DFT results

According to SevenNet-l3i5 (machine-learned potential), CsO in Immm (on the lattice of RbO) has a lowest optical phonon frequency at Γ (imaginary shown as negative) of 79.83 1/cm. At the MACE-MPA-0 (machine-learned potential) level, orthorhombic Mo3B in Cmcm shows a lowest optical phonon frequency at Γ (imaginary shown as negative) of 91.11 1/cm. According to MACE-MPA-0 (machine-learned potential), CuPt-ordered In0.5Ga0.5P in R3m (+3% (0001) biaxial strain, out-of-plane dimension fixed) has a lowest optical phonon frequency at Γ (imaginary shown as negative) of 70.12 1/cm. According to PBEsol, orthorhombic NaTaO3 in Pnma (under 6 GPa) has a lowest optical phonon frequency at Γ (imaginary shown as negative) of 64.99 1/cm, an average high-frequency dielectric constant of 5.323 and a zero-frequency electronic refractive index (directional average) of 2.307. At the MACE-MPA-0 (machine-learned potential) level, rhombohedral ordered Ta0.5Nb0.5C in R-3m (+0.75% [0001] uniaxial strain) shows a lowest optical phonon frequency at Γ (imaginary shown as negative) of 97.26 1/cm. According to rVV10, monoclinic NbOBr3 in C2/m (keeping the PaOBr3 lattice) has a lowest optical phonon frequency at Γ (imaginary shown as negative) of 14.77 1/cm. According to PET-OMat-S (machine-learned potential), rhombohedral Co3PdSi4 in R3 has a lowest optical phonon frequency at Γ (imaginary shown as negative) of 129.0 1/cm. According to PBE, wurtzite AlAs in P63mc (+3% biaxial strain in the (0001) plane, other dimensions held) has a lowest optical phonon frequency at Γ (imaginary shown as negative) of 73.36 1/cm. According to PET-OMAD-S (machine-learned potential), tetragonal GaAl2 in I4/mmm (under 2.5 GPa) has a lowest optical phonon frequency at Γ (imaginary shown as negative) of 89.58 1/cm. At the PBEsol level, trigonal Sr2GeReO6 in P-3m1 (remark: not the ground state) shows a lowest optical phonon frequency at Γ (imaginary shown as negative) of -83.79 1/cm. According to rev-vdW-DF2, trigonal Pt2SSe2Te in P3m1 has a lowest optical phonon frequency at Γ (imaginary shown as negative) of -79.03 1/cm. According to PBE+D3, rhombohedral AgLiCl2 in R-3m (under uniaxial strain of +1% in the [0001] direction, other dimensions fixed) has a lowest optical phonon frequency at Γ (imaginary shown as negative) of 64.91 1/cm. According to PBE, cubic Ca2PbZrO6 in Fm-3m has a lowest optical phonon frequency at Γ (imaginary shown as negative) of -233.6 1/cm. At the MACE-MPA-0 (machine-learned potential) level, tetragonal Bi2ScAlO6 in P4/mmm shows a lowest optical phonon frequency at Γ (imaginary shown as negative) of -272.1 1/cm. At the PW91 level, wurtzite CdSe shows a lowest optical phonon frequency at Γ (imaginary shown as negative) of 32.77 1/cm. According to r2SCAN, In2AlSb3 in P3m1 has a lowest optical phonon frequency at Γ (imaginary shown as negative) of 32.90 1/cm.